DFT results

bare (111)-oriented copper surface, ordered monolayer of the sulfonic acid C6H6O3S (R-SO3H → RSO3* + ½ H2, R = phenyl), 5.21 molecules/nm², 2 per cell | BEEF-vdW on rev-vdW-DF2 geometries (remark: not checked against measurements) | reaction energy per molecule relative to the uncoated surface and gas-phase molecules (negative = favorable) -0.03 eV | work function of the bare surface 4.99 eV